We ran vdW-DF-cx on EuCdGeS4 [Ama2] and found that its formation energy is -1.0 eV/atom. We ran BEEF-vdW on Bi4Si3O12 [I-43d] and found that its formation energy is -2.0 eV/atom. When LiYF4 [I41/a] is calculated with MS2, the formation energy is -3.8 eV/atom. We ran B3LYP on TiBr4 [Pa-3] (remark: it relaxed far from the starting structure) and found that its formation energy is -1.5 eV/atom. In the lab, it shows a formation enthalpy of -616.7 kJ/mol, or -1.278 eV/atom (298 K). We ran rVV10 on scheelite-type PbWO4 [I41/a] and found that its formation energy is -2.1 eV/atom. Measurements on it find a formation enthalpy of -268.1 kcal/mol (stolzite). We ran r2SCAN on rutile MnF2 [P42/mnm] and found that its formation energy is -2.9 eV/atom. Measurements on it find a formation enthalpy of -189 kcal/mol (single crystal, 298 K). We ran r²SCAN+rVV10 on AlB2-type HfB2 and found that its formation energy is -1.1 eV/atom. Experiment gives it a formation enthalpy of -80 kcal/mol, or -1.16 eV/atom (298 K). When chalcopyrite AgInSe2 [I-42d] is calculated with BEEF-vdW, the formation energy is -0.4 eV/atom. In the lab, it shows a formation enthalpy of -241.8 kJ/mol, or -0.6265 eV/atom. We ran HSE06, corrected for spin-orbit coupling on TlBiS2 [R-3m] and found that its formation energy is -0.3 eV/atom. We ran B3LYP on B4 Tb1 [P4/mbm] and found that its formation energy is -0.6 eV/atom. We ran r2SCAN on Co1 P3 [Im-3] and found that its formation energy is -0.5 eV/atom. As measured, it has a formation enthalpy of -48.9 kcal/mol (298 K). When CeB4 [P4/mbm] is calculated with BLYP, the formation energy is -0.6 eV/atom. We ran vdW-DF-cx on ZnCr2O4 [Fd-3m] and found that its formation energy is -2.0 eV/atom. Experimentally, it has a formation enthalpy of -1554 kJ/mol (298 K). We ran PET-OMATPES (a learned potential that was trained on r²SCAN), at its own relaxed structure and not DFT's on α-CaB4O7 and found that its formation energy is -2.8 eV/atom. Experimentally, it has a formation enthalpy of -3360.3 kJ/mol (single crystal, 298 K). We ran rVV10 on marcasite-type RuP2 [Pnnm] and found that its formation energy is -0.5 eV/atom. When Ga1 Nb4 S8 [F-43m] is calculated with PBE+D3, the formation energy is -1.1 eV/atom.